{"compound": "YIr2Si4", "space_group": "Pnma, orthorhombic", "method": "DFT (r2SCAN)", "mean Bader basin volume (Y) [Å³]": 13.6, "mean Bader basin volume (Ir) [Å³]": 22.7, "mean Bader basin volume (Si) [Å³]": 12.6}
{"compound": "Fr2NaTbI6", "space_group": "Fm-3m, cubic", "method": "hybrid DFT (HSE06)", "remark": "4f levels left out", "theoretical least direct gap [eV]": 4.19, "theoretical band gap with spin-orbit coupling [eV]": 3.94, "theoretical least direct gap with spin-orbit coupling [eV]": 3.94}
{"compound": "C15H7F3N2OS", "space_group": "P-1, triclinic", "method": "r2SCAN+rVV10", "field gradient Vzz (O) [×10²¹ V/m²]": 17.7, "field gradient's asymmetry (O)": 0.71, "quadrupole coupling size (O) [MHz]": 10.9, "highest NQR line (O) [MHz]": 3.04, "field gradient Vzz (S) [×10²¹ V/m²]": -28.5, "field gradient's asymmetry (S)": 0.62}
{"compound": "Cu3NiO6", "space_group": "Cmmm, orthorhombic", "method": "r2SCAN+U", "absorption of a small sphere in water (400 to 700 nm) [μm²/μm³]": 22, "absorption of a small sphere in water (700 to 1350 nm) [μm²/μm³]": 5.6}
{"compound": "TeO3", "space_group": "Pna21, orthorhombic", "method": "DFT (r2SCAN)", "nearest neighbours (Te–O) [Å]": 1.89}
{"compound": "PdPtGe2", "space_group": "Pmn21, orthorhombic", "method": "DFT (r2SCAN)", "interband ε2 (3 eV)": 15, "interband ε2 (5 eV)": 10}
{"compound": "Cs2Ag2US4", "space_group": "C2/m", "method": "r2SCAN+rVV10", "volume [Å³/atom]": 26.8}
{"compound": "BaCoP2O7", "space_group": "P21/c", "method": "hybrid DFT (HSE06)", "theoretical least direct gap [eV]": 4.88}
{"compound": "Pb2PtCl6", "space_group": "P21/c, monoclinic", "method": "r2SCAN+rVV10", "nearest neighbours (Pt–Cl) [Å]": 2.30, "nearest neighbours (Pb–Cl) [Å]": 2.81}
{"compound": "AgInZrBr6", "space_group": "P-31c, trigonal", "method": "r2SCAN+rVV10", "nearest neighbours (Zr–Br) [Å]": 2.64, "nearest neighbours (Ag–Br) [Å]": 2.85, "nearest neighbours (In–Br) [Å]": 3.19}
{"compound": "YPd4In", "space_group": "F-43m, cubic", "method": "DFT (r2SCAN)", "absorption of a small sphere in water (400 to 700 nm) [μm²/μm³]": 19, "absorption of a small sphere in water (700 to 1350 nm) [μm²/μm³]": 4.5}
{"compound": "ordered Rb0.5Na0.5GeAs", "space_group": "P3m1, trigonal", "method": "r2SCAN+rVV10", "electrons per atom (filled shells, Rb 4p)": 6.0, "band centre from the valence band top (filled shells, Rb 4p) [eV]": -12.81, "electrons per atom (filled shells, Ge 4s)": 1.6, "band centre from the valence band top (filled shells, Ge 4s) [eV]": -8.11, "electrons per atom (filled shells, Ge 4p)": 2.6, "band centre from the valence band top (filled shells, Ge 4p) [eV]": -3.27}
{"compound": "NH4Al(CO3)(OH)2", "space_group": "Pnma", "method": "r2SCAN+rVV10", "electron mass (along c) [m_e]": 0.55, "electron mass (along a) [m_e]": 0.56, "electron mass (along b) [m_e]": 0.83}
{"compound": "Hf3TiC2Sb2", "space_group": "P3m1", "method": "DFT (r2SCAN)", "states at the Fermi level [per eV per atom]": 0.49}
{"compound": "ZrW5Mo6", "space_group": "Immm", "method": "DFT (r2SCAN)", "electrons per atom (filled shells, Zr 4d)": 3.1, "band centre from the Fermi level (filled shells, Zr 4d) [eV]": -2.32, "electrons per atom (filled shells, W 5d)": 4.8, "band centre from the Fermi level (filled shells, W 5d) [eV]": -2.83, "electrons per atom (filled shells, Mo 4d)": 5.3, "band centre from the Fermi level (filled shells, Mo 4d) [eV]": -2.66}
{"compound": "Sc2GaSi2", "space_group": "P4/mbm, tetragonal", "method": "DFT (r2SCAN)", "electrons per atom (filled shells, Si 3p)": 3.0, "band centre from the Fermi level (filled shells, Si 3p) [eV]": -3.81}